compound	space group	case	method	remark	result	experiment
clean Rh(111)	-	intact adsorbed MeOH, adsorption density 1.01 nm⁻²	r2SCAN on r2SCAN+rVV10 geometries	-	Φ (with adsorbate) 4.36 eV	-
Ir	Fm-3m	N hopping between interstitial positions, N in 3-fold Ir coordination at the rate-determining saddle point for three-dimensional diffusion	r2SCAN	rough, from a coarse k-mesh	V_rel 11.7 Å³	-
Ti	P63/mmc	(01-19) surface, unreconstructed, vicinal to (0001)	r2SCAN+rVV10 on rescaled PBEsol geometries	not checked against measurements; run without spin, though a magnetic state lies lower	surface energy per unit area 2.5 J/m^2	Ti (phase not stated): mean surface energy 1.69 J/m² (at the melting point)
AlH(CH3)2Cl(ads) → AlH(CH3)Cl(ads) + CH3(ads) on RuAl(100) with Al termination	-	-	rev-vdW-DF2	this method missed its lab check; a lower path, on which other bonds change too, may exist	reaction barrier measured from the adsorbed reactant 1.38 eV	-
α-cristobalite SiO2(101) with 4.9 Si-H per nm²	-	recoil ejection of O from the surface, O atom 1.34 Å below the topmost atom, with 2 O-Si bonds to the surface, 12.53 eV recoil along the outward surface normal, 1.63 nm² cell, 0 K, single trajectory	r2SCAN molecular dynamics	-	magnetisation integrated within the O's atomic spheres at t = 4.49 fs 0.00 μB; magnetisation integrated within the O's atomic spheres at t = 9.61 fs 0.00 μB; magnetisation integrated within the O's atomic spheres at t = 15 fs 0.41 μB; magnetisation integrated within the O's atomic spheres at t = 23.51 fs 1.13 μB; magnetisation integrated within the O's atomic spheres at t = 34.95 fs 1.22 μB; magnetisation integrated within the O's atomic spheres at t = 51.24 fs 1.33 μB	-
MgLu2Ge2	P4/mbm	r2SCAN-relaxed structure	LAK	-	⟨vF⟩ 5.95 ×10⁵ m/s	-
gas-phase dissociative electron attachment e⁻ + Al(iBu) → Al⁻ + iBu	-	-	r2SCAN-D4//ωB97X-D3(BJ)	not checked against measurements	thermochemical threshold at 0 K 1.95 eV	-
reaction FeF2(CO)3(g) → FeF(CO)3(g) + F(g)	-	-	PBE0-D3(BJ)//ωB97X-D3(BJ)	not checked against measurements; a ground state's spin is unsure	D_0 3.73 eV	-
in-layer S interstitial in free-standing GaS monolayer	-	-	dielectric-dependent range-separated hybrid r2SCAN	the defect holds the carrier little better than the perfect sheet does; a charge is only barely stable; such values missed their lab check	ε(2+/0) − Ev 0.43 eV; Ec − ε(2+/0) 3.87 eV; (+2/0) transition level referenced to vacuum -6.91 eV	-
InGaZnO4 (amorphous, low density, 5.24 g/cm³)	-	Ga atom (bonded to 4 O; 3.96 Å from the defect) at interstitial H (charge -1; as H on metal; nearest metals In at 1.7 Å, Ga at 3.1 Å, Ga at 3.5 Å, Zn at 3.7 Å and Ga at 3.7 Å)	HSE06 on r2SCAN geometries	such values missed their lab check; a learned potential made the glass; usually not the lowest form at this charge; the sign means little, as η is near 1	C_Q (e²qQ/h) of ⁷¹Ga -15.1 MHz	-
a-InZnO (In:Zn = 5:1)	-	O vacancy holding two H (charge +1; as two H on metals; the missing O was bonded to 4 In and 1 Zn; nearest metals Zn at 1.9 Å, In at 2.4 Å, In at 2.6 Å, In at 2.8 Å and In at 2.8 Å)	r2SCAN	not checked against measurements; a learned potential made the glass; the structure isn't a minimum in HSE06; this form is never the stable one in HSE06	standard deviation of the complete electron paramagnetic resonance line shape from hyperfine coupling to indium, gallium and hydrogen nuclei 34.3 mT; rms width of the whole ESR spectrum from In, Ga and H hyperfine coupling with the dominant nucleus omitted 20.7 mT; normalized participation ratio of the spin density (~170-atom cell) 0.060	-
activated complex through which AlF3 and SiH2Cl2 exchange ligands in the gas phase to form AlClF2 and SiH2ClF	-	on the singlet potential energy surface	ωB97X-D3(BJ)	-	r(Si–F) for the bond being formed 1.85 angstrom; MBO(Si···F) for the bond being formed 0.56	-